{"compound": "Li3NbTe2S2", "space_group": "Cmm2", "method": "PBE+D2", "calculated band gap [eV]": 1.70}
{"compound": "SiSn", "space_group": "Imm2", "system": "neutral v_{Sn} center (site 3 of 3), supercell of 30 atoms", "method": "LDA", "calculated gap between filled and empty levels [eV]": 0.000}
{"compound": "corundum-type In2O3", "space_group": "R-3c", "system": "Zn substituting for In, 1 in 12", "method": "PBEsol", "lattice constant a [Å]": 5.489, "lattice constant c [Å]": 14.50, "mean distance from the doped site to its 6 nearest neighbours [Å]": 2.121, "change in volume per atom [%]": -1.412}
{"compound": "Si2CN4", "space_group": "Aea2", "system": "(100) surface, 11.0 Å film", "method": "HSE06@PBE", "calculated band gap [eV]": 5.14}